DFT (LDA) gives a selenium-on-phosphorus substitution (Se$_{P}$) in cubic Al$_{4}$P$_{3}$N (space group No. 215) (1 in 12) (remark: doubtful: it includes the strain energy of another functional's geometry) a substitution energy of -0.1 eV.
DFT (PBE) gives an arsenic-on-tellurium substitution (As$_{Te}$) (next to 4 Zn) in trigonal MgZn$_{2}$Te$_{3}$ (space group No. 156) (1 in 12) (remark: doubtful: it includes the strain energy of another functional's geometry) a substitution energy of 1.4 eV.
DFT (PBEsol) gives Mn substituting for Ti in TiNbSi4 (space group F222) (1 in 6) a substitution energy of 1.8 eV.
DFT (r2SCAN) gives an aluminum-on-silicon substitution (Al$_{Si}$) (8-fold site) in tetragonal ZrCuSi$_{2}$ (space group No. 129) (1 in 16) a substitution energy of 0.4 eV.
MS2 gives a carbon-on-germanium substitution (C$_{Ge}$) (site 4 of 4) in orthorhombic Ge$_{2}$Si$_{5}$ (space group No. 44) (1 in 8) (remark: doubtful: it includes the strain energy of another functional's geometry) a substitution energy of 1.4 eV.
PET-OMat-S (machine-learned potential) gives a hafnium-on-niobium substitution (Hf$_{Nb}$) in orthorhombic Ta$_{2}$NbSi$_{6}$ (space group No. 21) (1 in 4) a substitution energy of 0.4 eV.
DFT (r2SCAN) predicts that an aluminum-on-germanium substitution (Al$_{Ge}$) (site 1 of 2) in orthorhombic ordered Sn$_{0.25}$Ge$_{0.5}$Si$_{0.25}$O$_{2}$ (space group No. 44) (1 in 6) (remark: doubtful) has a substitution energy of -2.2 eV.
PET-OMat-S+D3(BJ) (machine-learned potential) predicts that Nb substituting for Mo in WMoSSe3 (space group P3m1) (1 in 4) has a substitution energy of -0.6 eV.
DFT (r2SCAN) gives a selenium-on-chlorine substitution (Se$_{Cl}$) in orthorhombic CaCl$_{2}$ (space group No. 58) (1 in 16) a substitution energy of 3.1 eV.
MACE-MPA-0 (machine-learned potential) predicts that a magnesium-on-indium substitution (Mg$_{In}$) in rhombohedral InScGaAlO$_{6}$ (space group No. 146) (1 in 4) has a substitution energy of -1.6 eV.
DFT (PBEsol) predicts that an antimony-on-sulfur substitution (Sb$_{S}$) in trigonal ordered GaTe$_{0.5}$Se$_{0.25}$S$_{0.25}$ (space group No. 156) (1 in 4) (remark: doubtful: it includes the strain energy of another functional's geometry) has a substitution energy of 1.4 eV.
DFT (r2SCAN) gives an aluminum-on-silicon substitution (Al$_{Si}$) (site 4 of 9) in monoclinic ordered Ge$_{0.5}$Si$_{4.5}$C (space group No. 8) (1 in 18) a substitution energy of 0.3 eV.